With PBEsol, we obtain for the Pb2SnS3(100) surface in Pmmn, no. 59 (12.4 Å film) a mean nearest-neighbour distance of 2.686 angstrom, a film thickness (nucleus to nucleus) of 10.56 angstrom and a shortest interatomic distance of 2.601 angstrom.